Calculated properties

amorphous mixed oxide of indium, gallium and zinc in the atomic proportions 4:2:3, O atom (bonded to 3 In and 1 Zn at 2.12 to 2.26 Å), defect-free, quenched sample 4 by HSE06 on r2SCAN geometries (remark: such values missed their lab check; a learned potential made the glass) => ¹⁷O QCC (C_Q) -3.81 MHz
amorphous mixed oxide of indium, gallium and zinc in the atomic proportions 1:1:2, O atom (bonded to 1 In, 1 Ga and 2 Zn; 3.03 Å from the defect) at interstitial H (charge -1; as H on metal; nearest metals Zn at 1.7 Å, In at 1.9 Å, Zn at 2.7 Å, Ga at 2.9 Å and Zn at 3.4 Å) by LAK on r2SCAN geometries (remark: such values missed their lab check; a learned potential made the glass; usually not the lowest form at this charge; includes a lasting rearrangement of the glass) => ¹⁷O QCC (C_Q) -3.83 MHz
a-InGaZnO4 obtained at a quenching rate of 3 K ps⁻¹, O atom (bonded to 2 In, 1 Ga and 1 Zn at 1.89 to 2.43 Å), defect-free, quenched sample 2 by r2SCAN with semicore states (remark: such values missed their lab check; a learned potential made the glass) => ¹⁷O QCC (C_Q) 2.79 MHz
amorphous oxide of In and Zn in the atomic ratio 1:1, O atom (bonded to 3 In and 1 Zn; 2.70 Å from the defect) at interstitial H (charge +1; as a hydroxyl; nearest metals Zn at 2.4 Å, In at 2.5 Å, Zn at 2.6 Å, In at 2.6 Å and In at 2.7 Å) by HSE06 on r2SCAN geometries (remark: such values missed their lab check; a learned potential made the glass) => ¹⁷O QCC (C_Q) -2.29 MHz
amorphous In-Ga-Zn oxide (In:Ga:Zn = 2:1:2), O atom (bonded to 2 In and 1 Zn; 3.45 Å from the defect) at interstitial H (charge +1; as a hydroxyl; nearest metals In at 2.5 Å, Ga at 2.7 Å, In at 2.7 Å, In at 2.9 Å and Ga at 2.9 Å) by r2SCAN (remark: such values missed their lab check; a learned potential made the glass) => ¹⁷O QCC (C_Q) -4.75 MHz, quadrupole asymmetry parameter η 0.75
amorphous In-Ga oxide (In:Ga = 1:1), O atom (bonded to 2 In and 1 Ga; 2.52 Å from the defect) at interstitial H (charge -1; as H on metal; nearest metals Ga at 1.7 Å, Ga at 2.2 Å, In at 2.3 Å, In at 2.9 Å and Ga at 3.1 Å) by HSE06 on r2SCAN geometries (remark: such values missed their lab check; a learned potential made the glass; usually not the lowest form at this charge; includes a lasting rearrangement of the glass) => ¹⁷O QCC (C_Q) 3.80 MHz
amorphous In-Ga-Zn oxide (In:Ga:Zn = 1:2:1), O atom (bonded to 2 In, 1 Ga and 1 Zn; 3.43 Å from the defect) at interstitial H (charge +1; as a hydroxyl; nearest metals Ga at 2.5 Å, Ga at 2.5 Å, In at 2.6 Å, Ga at 2.9 Å and Ga at 3.3 Å) by LAK on r2SCAN geometries (remark: such values missed their lab check; a learned potential made the glass) => ¹⁷O QCC (C_Q) 2.60 MHz
amorphous oxide of Ga and Zn in the atomic ratio 1:2, O atom (bonded to 2 Ga and 2 Zn; 3.71 Å from the defect) at an O vacancy (charge +2; the missing O was bonded to 1 Ga and 2 Zn; nearest metals Zn at 2.5 Å, Zn at 2.5 Å, Ga at 2.9 Å, Ga at 3.1 Å and Ga at 3.4 Å) by HSE06 on r2SCAN geometries (remark: such values missed their lab check; a learned potential made the glass; includes a lasting rearrangement of the glass; the sign means little, as η is near 1) => ¹⁷O QCC (C_Q) -2.85 MHz
amorphous In-Ga oxide (In:Ga = 1:2), O atom (bonded to 2 In and 1 Ga at 1.87 to 2.16 Å), defect-free, quenched sample 1 by LAK on r2SCAN geometries (remark: such values missed their lab check; a learned potential made the glass) => ¹⁷O QCC (C_Q) 5.25 MHz
amorphous In-Zn oxide (In:Zn = 1:3), O atom (bonded to 2 In and 2 Zn; 2.87 Å from the defect) at an O vacancy (charge 0; the missing O was bonded to 2 In and 2 Zn; nearest metals In at 1.4 Å, Zn at 2.1 Å, In at 2.7 Å, Zn at 3.2 Å and Zn at 3.3 Å) by LAK on r2SCAN geometries (remark: such values missed their lab check; a learned potential made the glass; includes a lasting rearrangement of the glass) => ¹⁷O QCC (C_Q) 3.16 MHz
amorphous mixed oxide of indium, gallium and zinc in the atomic proportions 1:3:2, O atom (bonded to 1 In, 1 Ga and 1 Zn; 2.78 Å from the defect) at an O vacancy holding one H (charge +1; as H on metal; the missing O was bonded to 2 Ga and 1 Zn; nearest metals Ga at 1.7 Å, Zn at 1.9 Å, Ga at 2.1 Å, Ga at 2.9 Å and In at 3.5 Å) by HSE06 on r2SCAN geometries (remark: such values missed their lab check; a learned potential made the glass) => ¹⁷O QCC (C_Q) 4.77 MHz
amorphous mixed oxide of indium, gallium and zinc in the atomic proportions 3:1:2, O atom (bonded to 2 In and 1 Ga at 1.86 to 2.23 Å), defect-free, quenched sample 2 by r2SCAN (remark: such values missed their lab check; a learned potential made the glass) => ¹⁷O QCC (C_Q) 6.77 MHz, quadrupole asymmetry parameter η 0.45
amorphous mixed oxide of indium, gallium and zinc in the atomic proportions 4:1:1, O atom (bonded to 3 In; 3.99 Å from the defect) at interstitial H (charge +1; as a hydroxyl; nearest metals In at 2.3 Å, In at 2.6 Å, Zn at 2.6 Å, In at 2.6 Å and In at 2.8 Å) by LAK on r2SCAN geometries (remark: such values missed their lab check; a learned potential made the glass) => ¹⁷O QCC (C_Q) 4.81 MHz
amorphous In-Zn oxide (In:Zn = 1:5), O atom (bonded to 1 In and 3 Zn; 3.16 Å from the defect) at interstitial H (charge +1; as a hydroxyl; nearest metals Zn at 2.5 Å, Zn at 2.5 Å, Zn at 2.5 Å, Zn at 2.6 Å and Zn at 2.7 Å) by r2SCAN (remark: such values missed their lab check; a learned potential made the glass) => ¹⁷O QCC (C_Q) -2.01 MHz, quadrupole asymmetry parameter η 0.32
amorphous In-Ga-Zn oxide (In:Ga:Zn = 2:1:1), O atom (bonded to 3 In; to 4 In without the defect; 3.02 Å from the defect) at an O vacancy holding two H (charge +2; as one H on metal and a hydroxyl; the missing O was bonded to 1 In, 1 Ga and 1 Zn; nearest metals Ga at 1.8 Å, Zn at 2.1 Å, In at 2.1 Å, Ga at 3.0 Å and Zn at 3.6 Å) by LAK on r2SCAN geometries (remark: such values missed their lab check; a learned potential made the glass; includes a lasting rearrangement of the glass) => ¹⁷O QCC (C_Q) 3.77 MHz
amorphous mixed oxide of indium, gallium and zinc in the atomic proportions 2:2:1, O atom (bonded to 2 In, 1 Ga and 1 Zn; 3.43 Å from the defect) at interstitial H (charge +1; as a hydroxyl; nearest metals Ga at 2.4 Å, In at 2.5 Å, Zn at 2.8 Å, Ga at 2.9 Å and In at 3.4 Å) by LAK on r2SCAN geometries (remark: such values missed their lab check; a learned potential made the glass) => ¹⁷O QCC (C_Q) 2.96 MHz
amorphous oxide of In and Ga in the atomic ratio 3:1, O atom (bonded to 2 In and 1 Ga; 3.39 Å from the defect) at an O vacancy holding one H (charge -1; as H on metal; the missing O was bonded to 3 In and 1 Ga; nearest metals In at 2.1 Å, Ga at 2.2 Å, In at 2.5 Å, In at 2.7 Å and In at 3.7 Å) by LAK on r2SCAN geometries (remark: such values missed their lab check; a learned potential made the glass; it may ionize in a larger cell; metals trap two of the electrons, and in HSE06 such forms are almost never as stable as charge +1) => ¹⁷O QCC (C_Q) 5.45 MHz
amorphous In-Ga-Zn oxide (In:Ga:Zn = 10:1:1), O atom (neighbours Ga at 1.89 Å (which has 4 O), Zn at 2.17 Å (4 O), In at 2.18 Å (5 O), In at 2.32 Å (5 O); 2.42 Å from the defect) at an O vacancy (charge +2; the missing O was bonded to 2 In, 1 Ga and 1 Zn; nearest metals Zn at 1.9 Å, In at 2.3 Å, In at 2.5 Å, Ga at 2.5 Å and Ga at 3.6 Å) by HSE06 on r2SCAN geometries (remark: such values missed their lab check; a learned potential made the glass) => ¹⁷O QCC (C_Q) -3.25 MHz, quadrupole asymmetry parameter η 0.21
amorphous oxide of Ga and Zn in the atomic ratio 5:1, O atom (bonded to 3 Ga; 3.47 Å from the defect) at an O vacancy (charge +2; the missing O was bonded to 4 Ga; nearest metals Ga at 1.9 Å, Ga at 2.1 Å, Ga at 2.2 Å, Ga at 2.4 Å and Ga at 3.6 Å) by HSE06 on r2SCAN geometries (remark: such values missed their lab check; a learned potential made the glass) => ¹⁷O QCC (C_Q) 5.62 MHz
amorphous mixed oxide of indium, gallium and zinc in the atomic proportions 3:1:1, O atom (bonded to 4 In; 2.59 Å from the defect) at interstitial H (charge -1; as a hydroxyl; nearest metals In at 2.5 Å, Zn at 2.7 Å, In at 2.7 Å, In at 2.8 Å and In at 3.1 Å) by HSE06 on r2SCAN geometries (remark: such values missed their lab check; a learned potential made the glass; it may ionize in a larger cell; metals trap two of the electrons, and in HSE06 such forms are almost never as stable as charge +1; includes a lasting rearrangement of the glass) => ¹⁷O QCC (C_Q) -2.26 MHz
amorphous In-Zn oxide (In:Zn = 1:2), O atom (bonded to 4 Zn; 3.82 Å from the defect) at interstitial H (charge -1; as a hydroxyl; nearest metals Zn at 2.3 Å, Zn at 2.6 Å, Zn at 2.6 Å, Zn at 2.6 Å and Zn at 2.7 Å) by LAK on r2SCAN geometries (remark: such values missed their lab check; a learned potential made the glass; it may ionize in a larger cell; metals trap two of the electrons, and in HSE06 such forms are almost never as stable as charge +1) => ¹⁷O QCC (C_Q) 1.85 MHz
amorphous oxide of In and Ga in the atomic ratio 1:5, O atom (bonded to 4 Ga at 1.89 to 2.10 Å), defect-free, quenched sample 1 by HSE06 on r2SCAN geometries (remark: such values missed their lab check; a learned potential made the glass) => ¹⁷O QCC (C_Q) -3.36 MHz
amorphous mixed oxide of indium, gallium and zinc in the atomic proportions 1:3:6, O atom (bonded to 1 Ga and 3 Zn; 3.16 Å from the defect) at an O vacancy holding one H (charge +1; as H on metal; the missing O was bonded to 1 Ga and 3 Zn; nearest metals Zn at 1.8 Å, Zn at 1.9 Å, Zn at 2.3 Å, Ga at 2.8 Å and Zn at 3.3 Å) by LAK on r2SCAN geometries (remark: such values missed their lab check; a learned potential made the glass) => ¹⁷O QCC (C_Q) 3.29 MHz
amorphous Ga-Zn oxide (Ga:Zn = 1:5), O atom (bonded to 4 Zn; 2.76 Å from the defect) at interstitial H (charge -1; as a hydroxyl; nearest metals Zn at 2.5 Å, Zn at 2.5 Å, Zn at 2.6 Å, Zn at 2.6 Å and Zn at 3.1 Å) by r2SCAN (remark: such values missed their lab check; a learned potential made the glass; metals trap two of the electrons, and in HSE06 such forms are almost never as stable as charge +1; includes a lasting rearrangement of the glass) => ¹⁷O QCC (C_Q) 3.49 MHz, quadrupole asymmetry parameter η 0.39
Ga2O3 in the amorphous state, O atom (bonded to 3 Ga; 3.95 Å from the defect) at interstitial H (charge -1; as H on metal; nearest metals Ga at 1.6 Å, Ga at 2.5 Å, Ga at 2.6 Å, Ga at 2.8 Å and Ga at 3.7 Å) by r2SCAN (remark: such values missed their lab check; a learned potential made the glass; usually not the lowest form at this charge; includes a lasting rearrangement of the glass) => ¹⁷O QCC (C_Q) 6.37 MHz, quadrupole asymmetry parameter η 0.14
amorphous mixed oxide of indium, gallium and zinc in the atomic proportions 1:4:1, O atom (bonded to 2 In and 2 Ga at 2.00 to 2.21 Å), defect-free, quenched sample 1 by r2SCAN (remark: such values missed their lab check; a learned potential made the glass; the sign means little, as η is near 1) => ¹⁷O QCC (C_Q) 1.43 MHz, quadrupole asymmetry parameter η 0.98
amorphous mixed oxide of indium, gallium and zinc in the atomic proportions 5:1:3, O atom (bonded to 2 In, 1 Ga and 1 Zn; 2.91 Å from the defect) at an O vacancy holding two H (charge +2; as one H on metal and a hydroxyl; the missing O was bonded to 2 In and 1 Zn; nearest metals In at 2.0 Å, In at 2.1 Å, Zn at 2.3 Å, In at 3.2 Å and Zn at 3.3 Å) by r2SCAN (remark: such values missed their lab check; a learned potential made the glass) => ¹⁷O QCC (C_Q) -1.07 MHz, quadrupole asymmetry parameter η 0.48